Ga₂SeS₄ [C2/m, #12] / HSE06+D3(BJ) / calculated band gap: 2.26 eV
Cs₄Cu₃Ag [Pmm2, #25] / r2SCAN / density: 4.336 g/cm³ / mean distance to the nearest neighbour: 2.978 Å / lattice constant a: 4.777 Å / lattice constant b: 5.446 Å / lattice constant c: 12.22 Å / mean distance from Cu to its 2 nearest neighbours: 2.468 Å